Compound	Case	Method	Result
Al(iPr-amd)(C2H5)* → Al(C2H5)* + iPr-amd* on Al/Ni-terminated NiAl(110)	iPr-amd: N,N'-diisopropylacetamidinate	rev-vdW-DF2	Al-N bond length in the transition state (breaking bond) 2.59 Å; rigid-slab imaginary frequency at the first-order saddle point, given as a positive number 114 cm^-1; net QTAIM charge on the adsorbate in the transition state 0.06 e; ΔZPE‡ (forward) -0.02 eV
elementary step Al(N(CH3)2)(acac)_ad → Al(acac)_ad + N(CH3)2_ad on the Al/Sc-terminated (111) face of Al3Sc	acac: acetylacetonate	rev-vdW-DF2	Al-N bond length in the transition state (breaking bond) 2.99 Å; rigid-slab imaginary frequency at the first-order saddle point, given as a positive number 80 cm^-1; net QTAIM charge on the adsorbate in the transition state -1.17 e; ΔZPE‡ (forward) -0.06 eV
reaction Al(N(CH3)2)2(iPr-amd)* → Al(N(CH3)2)(iPr-amd)* + N(CH3)2* on Al-terminated θ-CuAl2(001)	iPr-amd: N,N'-diisopropylacetamidinate	rev-vdW-DF2	Al-N bond length in the transition state (breaking bond) 2.69 Å; rigid-slab imaginary frequency at the first-order saddle point, given as a positive number 71 cm^-1; ΔZPE‡ (forward) -0.05 eV